WS1.744O0.256 [R3m], chemically disordered alloy by r2SCAN+rVV10 => mean nearest-neighbor W–S bond distance 2.40 Å, mean nearest-neighbor W–O bond distance 2.06 Å
Cu2Zn0.5Co0.5GeS4 [I-42m], random alloy by r²SCAN => mean nearest-neighbor Zn–S bond distance 2.35 Å, mean nearest-neighbor Co–S bond distance 2.29 Å
Ti0.75Ta0.25Fe2 [P6_3/mmc], chemically disordered alloy by r²SCAN => average NN distance d(Ti–Ti) 2.95 Å, mean nearest-neighbor Ti–Ta bond distance 2.98 Å, mean nearest-neighbor Ti–Fe bond distance 2.83 Å, average NN distance d(Ta–Ta) 2.96 Å, mean nearest-neighbor Ta–Fe bond distance 2.83 Å
Pb0.491Mg0.509S [Fm-3m], chemically disordered alloy by r2SCAN+rVV10 => mean nearest-neighbor Pb–S bond distance 2.93 Å, mean nearest-neighbor Mg–S bond distance 2.71 Å
Sn0.636Si0.364Se2 [P-3m1], chemically disordered alloy by r2SCAN+rVV10 => mean nearest-neighbor Sn–Se bond distance 2.69 Å, mean nearest-neighbor Si–Se bond distance 2.51 Å
TaCrAlC [P6_3/mmc], chemically disordered alloy by r²SCAN => mean nearest-neighbor Ta–C bond distance 2.14 Å, mean nearest-neighbor Cr–C bond distance 2.06 Å
Sc0.233Y0.767Se [Fm-3m], random alloy by r²SCAN => mean nearest-neighbor Sc–Se bond distance 2.80 Å, mean nearest-neighbor Y–Se bond distance 2.87 Å
Cu2ZnSi0.625Ge0.375S4 [Pmn2_1], chemically disordered alloy by r²SCAN => mean nearest-neighbor Si–S bond distance 2.15 Å, mean nearest-neighbor Ge–S bond distance 2.24 Å
MgV1.25Al0.75O4 [I4_1/a], chemically disordered alloy by r2SCAN+U => mean nearest-neighbor V–O bond distance 2.02 Å, mean nearest-neighbor Al–O bond distance 1.93 Å
BiSbMgO6 [P4_2/mnm], chemically disordered alloy by r²SCAN => mean nearest-neighbor Bi–O bond distance 2.10 Å, mean nearest-neighbor Sb–O bond distance 2.00 Å
Ca0.25Sc0.75Cu2Si2 [I4/mmm], chemically disordered alloy by r²SCAN => mean nearest-neighbor Ca–Cu bond distance 3.17 Å, mean nearest-neighbor Ca–Si bond distance 3.00 Å, mean nearest-neighbor Sc–Cu bond distance 3.15 Å, mean nearest-neighbor Sc–Si bond distance 2.95 Å
Ba0.369Sr0.631O [Fm-3m], random alloy by r²SCAN => mean nearest-neighbor Ba–O bond distance 2.72 Å, mean nearest-neighbor Sr–O bond distance 2.62 Å
Nb0.75Ta0.25B2 [P6/mmm], chemically disordered alloy by r²SCAN => mean nearest-neighbor Nb–B bond distance 2.44 Å, mean nearest-neighbor Ta–B bond distance 2.44 Å
ZnSn0.625Si0.375P2 [I-42d], chemically disordered alloy by r²SCAN => mean nearest-neighbor Sn–P bond distance 2.50 Å, mean nearest-neighbor Si–P bond distance 2.29 Å
Gd2Ti0.5Sn1.5O7 [Fd-3m], random alloy by r²SCAN => mean nearest-neighbor Ti–O bond distance 1.97 Å, mean nearest-neighbor Sn–O bond distance 2.05 Å
ZnSnSbP [I-42d], random alloy by r2SCAN+rVV10 => mean nearest-neighbor Zn–Sb bond distance 2.61 Å, mean nearest-neighbor Zn–P bond distance 2.40 Å, mean nearest-neighbor Sn–Sb bond distance 2.79 Å, mean nearest-neighbor Sn–P bond distance 2.56 Å
Nb3Te0.25Bi0.75 [Pm-3n], chemically disordered alloy by r²SCAN => mean nearest-neighbor Nb–Te bond distance 2.96 Å, mean nearest-neighbor Nb–Bi bond distance 2.99 Å
Ti0.9Zr0.1S3 [P2_1/m], chemically disordered alloy by r2SCAN+rVV10 => mean nearest-neighbor Ti–S bond distance 2.52 Å, mean nearest-neighbor Zr–S bond distance 2.62 Å
Co2Mn0.75Hf0.25Sn [Fm-3m], chemically disordered alloy by r²SCAN => mean nearest-neighbor Co–Mn bond distance 2.60 Å, mean nearest-neighbor Co–Hf bond distance 2.63 Å
Be0.967V0.033Se [F-43m], random alloy by r²SCAN => mean nearest-neighbor Be–Se bond distance 2.24 Å, mean nearest-neighbor V–Se bond distance 2.47 Å
Al0.633Ga0.367N [P6_3mc], chemically disordered alloy by r²SCAN => mean nearest-neighbor Al–N bond distance 1.89 Å, mean nearest-neighbor Ga–N bond distance 1.94 Å
BaSi0.125Ge0.875O3 [P2_12_12_1], chemically disordered alloy by r²SCAN => mean nearest-neighbor Si–O bond distance 1.64 Å, mean nearest-neighbor Ge–O bond distance 1.76 Å
LaCo0.5Ru0.5Si [P4/nmm], chemically disordered alloy by r2SCAN+rVV10 => mean nearest-neighbor Co–Si bond distance 2.34 Å, mean nearest-neighbor Ru–Si bond distance 2.39 Å
Co1.5Pd0.5MnAl [Fm-3m], random alloy by r²SCAN => mean nearest-neighbor Co–Mn bond distance 2.49 Å, mean nearest-neighbor Co–Al bond distance 2.50 Å, mean nearest-neighbor Pd–Mn bond distance 2.59 Å, mean nearest-neighbor Pd–Al bond distance 2.57 Å